According to DFT-r2SCAN, a neutral vacant P site in tantalum nickel phosphide (Ta₅Ni₄P₄) (space group P1̄) (26-atom cell, from the pure elements) has a formation energy of 3.88 eV. At the DFT-r2SCAN level, AgZnInTe3 (space group Cm) (remark: doubtful) shows a hole mass (harmonic mean over directions) of 0.185 m_e. At the DFT-r2SCAN level, the (1 0 0) surface plane of rubidium sodium sulfide (RbNaS) (space group P4/nmm) (11.6 Å film) shows an electron affinity of 1.41 eV. At the DFT (LDA) level, the (100) surface of UCuAs2 (space group P4/nmm) (3.9 Å film) shows a net magnetic moment of 0.25 μB/atom. According to r²SCAN+rVV10, neutral interstitial He in thallium gold oxide (TlAu₃O₆) (space group C2/m) (30-atom cell, from the pure elements) has a formation energy of 0.49 eV. At the AM05 level, the (112̄0) surface plane of magnesium titanium carbide (MgTi₂C) (space group R3̄m) (9.2 Å film) shows a calculated band gap of 0.00 eV. At the DFT-PBEsol level, the (1 1 0) surface plane of C₂Ge₃ (space group Imm2) (4.9 Å film) (remark: doubtful) shows a work function of 5.02 eV. At the PET-MAD-S 1.6 (machine-learned potential) level, TaPt4Zn3 (space group P4/mmm) shows an elastic constant C44 of 103.5 GPa and a Poisson's ratio (Hill average) of 0.330. At the r²SCAN+SOC level, substitutional Zn on the Ag site (11-fold site) in intermetallic Au₂Ag₇ (space group P6̄2m) (1 in 21) (remark: doubtful: it includes the strain energy of another functional's geometry) shows a substitution energy of -0.20 eV. According to PBEsol+D3, Ba2SrCu3As3 (space group R32) has a density of states within about 0.4 eV of the Fermi level of 0.291 states/eV per atom. According to LAK, Pt₂SSe (space group P4/mmm) has a density of states within about 0.4 eV of the Fermi level of 0.480 states/eV per atom and an energy of mixing from PtS and PtSe in the Fm-3m structure of 27.24 meV/atom. According to DFT-HSE06, P substituting for N (site 1 of 4) in InAl3N4 (space group P21) (1 in 16) (remark: doubtful) has a substitution energy of 2.63 eV. According to r²SCAN+SOC, a neutral Pb vacancy (9-fold site) in Sr5Pb3F (space group Fmmm) (36-atom cell, from the pure elements) (remark: doubtful: it includes the strain energy of another functional's geometry) has a formation energy of 1.51 eV. At the MACE-MPA-0 (machine-learned potential) level, a neutral vacant Ti site in intermetallic Ti₂RuRh (space group Fm3̄m) (32-atom cell, from the pure elements) shows a formation energy of 2.25 eV. According to DFT-r2SCAN, neutral antisite vanadium on the Ti sublattice (site 2 of 3) in Ge₂Si₂Ti₃V (space group Pmmm) (32-atom cell) has a density of states within about 0.4 eV of the Fermi level of 0.602 states/eV per atom. According to DFT (LDA), substitutional Au on the Cd site in CdGe₂O₅ (space group P1̄) (1 in 4) has a net spin moment of the cell of 1 μB and a largest spin moment on one atom of 0.495 μB.